DFT results

crystal & case & method & remark & result \\
\hline
amorphous Si3N4 with 4.3 NH2 and 4.3 NH per nm² & reaction N-H* + Ru(EtCp)2 → N-Ru(EtCp)* + EtCpH (Ru(EtCp)2 = bis(ethylcyclopentadienyl)ruthenium) at a full inhibitor layer of phenol (bound by phenol → C6H5O* + H*; 1.7 per nm²), less one molecule per cell,, 1.16 nm² cell & r2SCAN+rVV10 & not checked against measurements; an unconfirmed saddle; its edge-sharing tetrahedra may be unusually reactive; one patch of a glass that a learned potential made; the slab has a lower form & ΔE_TS (vs. separated reactants) 1.27 eV; E_TS − E_IS, with the adsorbed state as initial state (IS) 2.48 eV; shift of the transition-state energy by the inhibitor, inhibited less uninhibited surface, each at its best site -0.34 eV \\
hydroxylated monoclinic HfO2(-111), with 2.3 terminal OH and 2.3 bridging OH per nm² & reaction O-H* + Ru(EtCp)2 → O-Ru(EtCp)* + EtCpH (Ru(EtCp)2 = bis(ethylcyclopentadienyl)ruthenium) at a full inhibitor layer of (dimethylamino)trimethylsilane (bound by SiMe3(NMe2) + H* → SiC3H9* + C2H7N; 3.1 per nm²), less one molecule per cell,, 1.31 nm² cell & r2SCAN+rVV10 & not checked against measurements; the reference layer relaxed to a lower form & ΔE_TS (vs. separated reactants) 1.56 eV; E_TS − E_IS, with the adsorbed state as initial state (IS) 2.27 eV; shift of the transition-state energy by the inhibitor, inhibited less uninhibited surface, each at its best site 0.65 eV; adsorbed-product state energy with respect to the isolated reactants 1.55 eV; reaction energy between isolated reactants and isolated products 2.09 eV \\
amorphous SiO2 with 4.1 OH per nm² & tris(tert-butoxy)(hydroxy)silane adsorbed on a full inhibitor layer of (dimethylamino)trimethylsilane (bound by SiMe3(NMe2) + H* → SiC3H9* + C2H7N; 2.8 per nm²), 1.45 nm² cell & transition-state theory on optB88-vdW//r2SCAN+rVV10 & not checked against measurements; one patch of a glass that a learned potential made; the slab has a lower form; with estimated vibrations & log10 of the rate constant for non-dissociative desorption in s⁻¹ at 150 °C 8.5; log10 of the rate constant for non-dissociative desorption in s⁻¹ at 250 °C 10.7; log10 of the rate constant for non-dissociative desorption in s⁻¹ at 350 °C 12.1 \\
4H-SiC(0001) with 1 ML of H (one atop each surface Si) & reaction Ru(PhEt)(Et-chd) → Ru(PhEt)* + Et-chd (Ru(PhEt)(Et-chd) = (1-ethyl-1,4-cyclohexadiene)(ethylbenzene)ruthenium), cell footprint 0.98 nm², gas pressure set to 10 Pa & transition-state theory on r2SCAN+rVV10 & this method missed its lab check on sticking probabilities; a lower path may exist; a structure isn't fully relaxed; crowded by its periodic images; on the hexagonally stacked one of this polytype's two terraces; the saddle may be that of another motion & Arrhenius parameter E_a for the rate constant from the adsorbed state at 250 °C 1.77 eV; log10 of the prefactor of the reaction from the adsorbed state in s⁻¹ at 250 °C 13.8; log10 k_fwd (k_fwd in s⁻¹, adsorbed reactant) at 250 °C -3.2; log10 of the back-reaction rate constant in s⁻¹ at 250 °C 4.0; log10 of the reactive sticking probability at 250 °C -15.0 \\
clean Cu(111) surface & reaction Mo(PhEt)2 → MoC8H10* + C8H10* (Mo(PhEt)2 = bis(ethylbenzene)molybdenum), surface cell area 1.48 nm² & rev-vdW-DF2//r2SCAN+rVV10 & r2SCAN+rVV10 missed its lab check on barriers; a structure isn't fully relaxed; the path was followed in a higher electronic state; the saddle may be that of another motion & ΔE_TS (vs. separated reactants) 0.23 eV \\
OH-terminated amorphous InGaZnO4 (6.9 OH nm⁻²) & reaction [C6H6N]* + Ru(tmm)(CO)3 → [C6H6N]Ru(tmm)(CO)2* + CO (Ru(tmm)(CO)3 = tricarbonyl(trimethylenemethane)ruthenium) at a full inhibitor layer of aniline (bound by aniline + OH* → C6H6N* + H2O; 4.3 per nm²), surface cell area 1.16 nm² & rev-vdW-DF2//r2SCAN+rVV10 & not checked against measurements; from a constrained structure, not a true saddle; one patch of a glass that a learned potential made; the slab has a lower form & ΔE_TS (vs. separated reactants) 3.54 eV; E_TS − E_IS, with the adsorbed state as initial state (IS) 3.99 eV \\
Cl-capped silicon (100)-(2×1) surface, one Cl on each atom of the dimers & tetrakis(ethylmethylamido)hafnium adsorbed, surface cell area 1.18 nm² & transition-state theory on rev-vdW-DF2//r2SCAN+rVV10 & not checked against measurements; an electron probably moves on adsorption; crowded by its periodic images & log10 of the rate constant for non-dissociative desorption in s⁻¹ at 150 °C 12.1 \\
bare W(110) & MoCl5 adsorbed on a full inhibitor layer of phenol (bound by phenol → C6H5O* + ½ H2; 2.7 per nm²), 1.48 nm² cell, gas at 10 Pa & transition-state theory on r2SCAN+rVV10 & not checked against measurements; with estimated vibrations & log10 of the equilibrium fractional coverage by the intact molecule at 400 °C, ignoring reactions 0.0 \\
Ru(0001) surface with a full monolayer of hydrogen adsorbed at fcc sites & MoOCl4 adsorbed, cell footprint 1.01 nm², gas pressure set to 10 Pa & transition-state theory on r2SCAN+rVV10 & not checked against measurements; another reaction may be faster; crowded by its periodic images; the adsorbed molecule is an ion & log10 of the equilibrium fractional coverage by the intact molecule at 250 °C, ignoring reactions -3.4 \\
OH-terminated amorphous Al2O3 (7.2 OH nm⁻²) & reaction Ru(dmpd)2 → Ru(dmpd)* + dmpd* (Ru(dmpd)2 = bis(2,4-dimethylpentadienyl)ruthenium), surface cell area 2.22 nm² & r2SCAN+rVV10 & not checked against measurements; one patch of a glass that a learned potential made; other bonds change too; the slab has a lower form & reaction energy to the adsorbed products relative to the separated reactants (annealed surface) 1.07 eV \\
clean Pt(111) surface & reaction HfCl4 → HfCl3* + Cl* at a full inhibitor layer of pyridine (bound by pyridine → C5H4N* + ½ H2; 4.2 per nm²), less one molecule per cell,, cell footprint 1.67 nm², gas pressure set to 10 Pa & transition-state theory on r2SCAN+rVV10 & not checked against measurements; from a constrained structure, not a true saddle; the inhibitors move aside, over an unknown barrier; the product can fall back, so it assumes a further step that takes 1 s; the top may be a constrained point on the way into the layer; with estimated vibrations & log10 of the net rate per site in s⁻¹ at 150 °C, ignoring competing reactions 4.1; log10 of the net rate per site in s⁻¹ at 250 °C, ignoring competing reactions 2.1; log10 of the net rate per site in s⁻¹ at 350 °C, ignoring competing reactions -0.2 \\
OH-terminated wz-CoO(0001), 5.7 bridge-bonded OH per nm², a model for cobalt's native oxide & reaction O-H* + Ru(cymene)(chd) → O-Ru(chd)(cymene·H)* (Ru(cymene)(chd) = (1,3-cyclohexadiene)(p-cymene)ruthenium), surface cell area 1.40 nm² & HSE06-D3(BJ)//r2SCAN+rVV10 & not checked against measurements & adsorbed-product state energy with respect to the isolated reactants 0.28 eV \\
hydroxylated monoclinic ZrO2(-111), with 4.5 bridging OH per nm² & reaction O-H* + HfCp2Cl2 → O-Hf(C5H5)Cl2* + CpH (HfCp2Cl2 = dichlorobis(cyclopentadienyl)hafnium), 1.33 nm² cell, gas at 10 Pa & transition-state theory on HSE06-D3(BJ)//r2SCAN+rVV10 & r2SCAN+rVV10 missed its lab check on sticking probabilities; a higher saddle may lie on the way; a lower path may exist; includes a rearrangement of the surface; other bonds change too & log10 of the net rate per site in s⁻¹ at 150 °C, ignoring competing reactions 2.1; log10 of the net rate per site in s⁻¹ at 250 °C, ignoring competing reactions 3.9; log10 of the net rate per site in s⁻¹ at 350 °C, ignoring competing reactions 4.0; log10 of the net rate per site in s⁻¹ at 450 °C, ignoring competing reactions 4.0 \\
amorphous MoO3 with 4.1 OH per nm² (a model of molybdenum's native oxide) & reaction O-[C4H12NSi]* + Ru(EtCp)2 → O-Ru(EtCp)* + [C4H12NSi]EtCp (Ru(EtCp)2 = bis(ethylcyclopentadienyl)ruthenium) at a full inhibitor layer of bis(dimethylamino)dimethylsilane (bound by SiMe2(NMe2)2 + H* → SiC4H12N* + C2H7N; 2.0 per nm²), 1.46 nm² cell, gas at 10 Pa & transition-state theory on HSE06-D3(BJ)//r2SCAN+rVV10 & not checked against measurements; a structure isn't fully relaxed; from a constrained structure, not a true saddle; one patch of a glass that a learned potential made; with estimated vibrations & log10 k_fwd (k_fwd in s⁻¹, adsorbed reactant) at 250 °C -19.5 \\
Si0.5Ge0.5(100), with OH on each dimer's Si and H on its Ge, on alternate sides of the row versus amorphous SiO2 with 4.1 OH per nm² & initial uptake of HfCl4 with no inhibitor, precursor partial pressure 10 Pa & transition-state theory on r2SCAN+rVV10 (no better than guessing on published processes) & this method missed its lab check on sticking probabilities; first steps on ideal surfaces, not a film's selectivity; one patch of a glass that a learned potential made; the slab has a lower form; this approach missed its lab check on selectivity & log₁₀ of the hydroxylated SiGe-to-SiO2 uptake rate ratio at 150 °C 0.0; log₁₀ of the hydroxylated SiGe-to-SiO2 uptake rate ratio at 250 °C -0.1; log₁₀ of the hydroxylated SiGe-to-SiO2 uptake rate ratio at 350 °C -0.5 \\
clean Mo(110) surface & reaction [C12H28NSi]* + Mo(CO)6 → [C12H28NSi]Mo(CO)5* + CO at a full inhibitor layer of (dimethylamino)dimethyl(octyl)silane (bound by SiMe2(nOct)(NMe2) → SiC12H28N* + ½ H2; 2.6 per nm²), cell footprint 1.54 nm², gas pressure set to 10 Pa & transition-state theory on r2SCAN+rVV10 & not checked against measurements; from a constrained structure, not a true saddle; with estimated vibrations & log10 of the net rate per site in s⁻¹ at 150 °C, ignoring competing reactions -16.7; log10 of the net rate per site in s⁻¹ at 250 °C, ignoring competing reactions -14.2; log10 of the net rate per site in s⁻¹ at 350 °C, ignoring competing reactions -12.5 \\
clean Co(0001) surface & reaction HfCl4 → HfCl3* + Cl* at a full inhibitor layer of trimethoxy(propyl)silane (bound by Si(nPr)(OMe)3 → SiC6H15O3* + ½ H2; 1.4 per nm²), less one molecule per cell,, cell footprint 1.47 nm², gas pressure set to 10 Pa & transition-state theory on r2SCAN+rVV10 & not checked against measurements; from a constrained structure, not a true saddle; with estimated vibrations & log10 of the prefactor of the reaction from the adsorbed state in s⁻¹ at 250 °C 13.1; log10 k_fwd (k_fwd in s⁻¹, adsorbed reactant) at 250 °C 12.0 \\
clean TiN(100) & reaction Mo(CO)6 → Mo(CO)5* + CO* at a full inhibitor layer of pyrrole (bound by pyrrole → C4H4N* + ½ H2; 3.9 per nm²), surface cell area 1.78 nm² & optB88-vdW//r2SCAN+rVV10 & not checked against measurements; the inhibitors move aside, over an unknown barrier & adsorbed-product state energy with respect to the isolated reactants 0.22 eV \\
bare cubic TaN(100), distorted versus amorphous HfO2 with 6.7 OH per nm² & initial uptake of tetrakis(dimethylamido)hafnium with no inhibitor, precursor partial pressure 10 Pa & transition-state theory on rev-vdW-DF2//r2SCAN+rVV10 (no better than guessing on published processes) & this method missed its lab check on sticking probabilities; first steps on ideal surfaces, not a film's selectivity; one patch of a glass that a learned potential made; this approach missed its lab check on selectivity; uptake on TaN(100) may be too high & log10(rate on TaN(100) / rate on HfO2) at 150 °C 0.0; log10(rate on TaN(100) / rate on HfO2) at 250 °C 0.0; log10(rate on TaN(100) / rate on HfO2) at 350 °C 0.2 \\
clean CoSi2(111) surface with Si-Co-Si trilayer termination & MoO2Cl2 adsorbed on a full inhibitor layer of aniline (bound by aniline → C6H6N* + H*; 3.6 per nm²), less one molecule per cell,, cell footprint 1.10 nm², gas pressure set to 10 Pa & transition-state theory on rev-vdW-DF2//r2SCAN+rVV10 & not checked against measurements; with estimated vibrations & log10 of the equilibrium fractional coverage by the intact molecule at 400 °C, ignoring reactions 0.0 \\
amorphous Si2N2O with 1.7 NH2, 3.4 OH and 3.4 NH per nm² & reaction O-[C3H9Si]* + Hf(NMe2)4 → O-Hf(NMe2)3* + [C3H9Si]NMe2 (Hf(NMe2)4 = tetrakis(dimethylamido)hafnium) at a full inhibitor layer of (dimethylamino)trimethylsilane (bound by SiMe3(NMe2) + H* → SiC3H9* + C2H7N; 2.5 per nm²), less one molecule per cell,, 1.18 nm² cell & optB88-vdW//r2SCAN+rVV10 & not checked against measurements; from a constrained structure, not a true saddle; its edge-sharing tetrahedra may be unusually reactive; one patch of a glass that a learned potential made; the slab has a lower form & ΔE_TS (vs. separated reactants) 1.46 eV; E_TS − E_IS, with the adsorbed state as initial state (IS) 2.59 eV \\